DFT results

Compound  Space group  Method  Remark  Mixing energy relative to Fe₂Ni₃Cu and Fe₂Pt₃Cu in the P4/mmm structure [meV atom⁻¹]
Fe₄Ni₃Pt₃Cu₂  I4/mmm  r2SCAN  doubtful: it includes the strain energy of another functional's geometry  -17.72